{"compound": "Co₆IrPt", "space_group": "P6̄m2", "method": "r2SCAN", "real part of the dielectric function at 633 nm": -7.0, "dielectric loss factor ε″ at 633 nm wavelength": 40}
{"compound": "IO₂F", "space_group": "P2₁2₁2₁", "method": "r2SCAN+rVV10", "G-modulus [GPa]": 21.8, "E-modulus [GPa]": 52.0, "Poisson's coefficient ν": 0.20, "mass density [g/cm^3]": 5.21, "bulk modulus B [GPa]": 27.6, "AU": 0.80}
{"compound": "Cs₂RbKBr₄", "space_group": "P2/m", "method": "r2SCAN+rVV10 shifted to the HSE06 gap", "absorption threshold for vertical transitions at α = 1 μm⁻¹ [eV]": 5.55, "theoretical offset of the absorption onset above the band gap [eV]": 0.02, "absorption threshold for vertical transitions at α = 10 μm⁻¹ [eV]": 6.29, "coefficient of direct absorption for 589 nm light [per μm]": 0.00, "ideal solar cell efficiency η (thickness L = 0.5 μm, direct absorption) [%]": 0.0}
{"compound": "Cs2NiFe(CN)6", "space_group": "Fm-3m", "method": "r2SCAN", "average net Bader charge per Cs atom [e]": 0.91, "average net Bader charge per Ni atom [e]": 1.40, "average net Bader charge per Fe atom [e]": 1.04, "average net Bader charge per C atom [e]": 0.81, "average net Bader charge per N atom [e]": -1.52}